Computed values

DFT (r2SCAN) predicts that Sr3Ti2Ge3O11 (Cmmm, orthorhombic) has a volume of 13 Å³ per atom.
DFT (r2SCAN) predicts that EuSiN2 (P21/c, monoclinic) has a formation energy of -1.4 eV per atom.
r2SCAN+U predicts that Ca3Cr2Si3O12 (Ia-3d) has a net magnetic moment of 0.0 μB per atom.
DFT (r2SCAN) gives radium copper silicide (RaCu2Si2) (I4/mmm, tetragonal) a density of 6.33 g/cm³, a cohesive energy of 3.87 eV/atom and a states at Fermi level of 0.461 per eV per atom.